| crystal | case | theory | remark | thermochemical threshold energy at 0 K [eV] |
|---|---|---|---|---|
| ionizing electron–Se(SH)₂ collision in the gas phase that yields the Se(SH) cation, a neutral SH fragment and 2 free electrons | - | CCSD(T)//ωB97X-D3(BJ) | not checked against measurements; a ground state's spin is unsure | 11.23 |
| the gas-phase dissociative ionization e⁻ + GeCpCl3 → GeCl3⁺ + Cp + 2 e⁻ | - | PBE0-D3(BJ)//ωB97X-D3(BJ) | not checked against measurements | 11.00 |
| gas-phase DI channel e⁻ + CH₂FCH=CH₂ → 2e⁻ + CH₂FCCH₂ + H⁺ | parent molecule: 3-fluoropropene | CCSD(T)//ωB97X-D3(BJ) | - | 18.26 |
| gas-phase ion-pair formation e⁻ + MoCl3(NMe2) → MoCl3⁻ + NMe2⁺ + e⁻ | - | B2GP-PLYP-D3(BJ)//ωB97X-D3(BJ) | not checked against measurements; a ground state's spin is unsure; the ion is taken intact, though it has a lower isomer | 9.49 |
| gas-phase ion-pair formation e⁻ + Ir(acac)3 → Ir(acac)2⁺ + acac⁻ + e⁻ | acac: acetylacetonato | ωB97M-V//ωB97X-D3(BJ) | not checked against measurements | 7.48 |
| ionizing electron–HNiPr₂ collision producing CH₃CHNHCH(CH₃)₂ + CH₃⁺ + 2e in the gas phase | parent molecule: diisopropylamine | B2GP-PLYP-D3(BJ)//ωB97X-D3(BJ) | this method's mean absolute error is over its lab check's limit | 13.07 |
| gas-phase ion-pair formation e⁻ + GeF4(NCMe) → GeF3(NCMe)⁺ + F⁻ + e⁻ | NCMe: acetonitrile | r2SCAN-D4//ωB97X-D3(BJ) | not checked against measurements | 8.68 |
| gas-phase dissociative ionization e⁻ + IrCp(PF3) → Ir(PF3)⁺ + Cp + 2 e⁻ | - | r2SCAN-D4//ωB97X-D3(BJ) | not checked against measurements; a ground state's spin is unsure | 11.59 |
| the gas-phase dissociative ionization e⁻ + WCl3Br → WCl3⁺ + Br + 2 e⁻ | - | ωB97M-V//ωB97X-D3(BJ) | not checked against measurements; a ground state's spin is unsure | 11.41 |
| gas-phase reaction of Ru(O₂CH) with a free electron to produce Ru and the O₂CH⁻ anion | - | CCSD(T)//ωB97X-D3(BJ) | not checked against measurements; an atom's spin-orbit lowering may be too small | 0.29 |
| gas-phase ion-pair formation e⁻ + MeNH2 → CH2NH2⁺ + H⁻ + e⁻ | parent molecule: methylamine | PBE0-D3(BJ)//ωB97X-D3(BJ) | not checked against measurements | 9.56 |
| the gas-phase dissociative ionization e⁻ + Hf(vinyl)(OMe)3 → Hf(OMe)3 + C2H3⁺ + 2 e⁻ | - | ωB97M-V//ωB97X-D3(BJ) | not checked against measurements | 12.24 |
| electron-induced dipolar dissociation of gaseous RhOF₂ into F⁻ and RhOF⁺ | - | ωB97M-V//ωB97X-D3(BJ) | not checked against measurements | 10.14 |
| the gas-phase dissociative ionization e⁻ + WF2(OH) → WF2 + OH⁺ + 2 e⁻ | - | B2GP-PLYP-D3(BJ)//ωB97X-D3(BJ) | not checked against measurements; a ground state's spin is unsure | 17.25 |
| gas-phase dissociative electron attachment e⁻ + Sn(NHMe)(NEtMe) → Sn(NEtMe)⁻ + NHMe | - | ωB97M-V//ωB97X-D3(BJ) | not checked against measurements | 2.25 |
| electron-induced dipolar dissociation of gaseous MoH₂F₄ into F⁻ and rearranged MoH₂F₃⁺ | - | r2SCAN-D4//ωB97X-D3(BJ) | not checked against measurements | 9.50 |
| electron-attachment-induced cleavage of vapor-phase TaFCl₂ into neutral TaFCl and the atomic chlorine anion | - | B2GP-PLYP-D3(BJ)//ωB97X-D3(BJ) | not checked against measurements; a ground state's spin is unsure | 1.40 |
| gas-phase electron-impact dissociative ionization RhOF₂ + e⁻ → O⁺ + RhF₂ + 2e⁻ | - | ωB97M-V//ωB97X-D3(BJ) | not checked against measurements | 16.57 |
| the gas-phase dissociative ionization e⁻ + BaH → Ba + H⁺ + 2 e⁻ | - | PBE0-D3(BJ)//ωB97X-D3(BJ) | not checked against measurements | 15.77 |
| gas-phase negative ion formation via e⁻ + H₂NCH₂CH₂NH₂ → NH₂CH₂CH₂NH⁻ + H | parent molecule: ethylenediamine | ωB97M-V//ωB97X-D3(BJ) | not checked against measurements | 3.39 |
| electron-induced dipolar dissociation of gaseous CHF₂CF₂CH₂F into H⁻ and CHF₂CF₂CHF⁺ | parent molecule: 1,1,2,2,3-pentafluoropropane | r2SCAN-D4//ωB97X-D3(BJ) | not checked against measurements | 12.58 |
| gas-phase electron-impact dissociative ionization GaHF₂ + e⁻ → H⁺ + GaF₂ + 2e⁻ | - | ωB97M-V//ωB97X-D3(BJ) | not checked against measurements | 16.83 |
| gas-phase dissociative electron attachment e⁻ + SiMe2Ph → SiMePh⁻ + CH3 | - | PBE0-D3(BJ)//ωB97X-D3(BJ) | not checked against measurements | 1.79 |
| the gas-phase dissociative electron attachment e⁻ + Zn(iPr)2 → Zn(iPr)⁻ + iPr | - | CCSD(T)//ωB97X-D3(BJ) | not checked against measurements | 1.85 |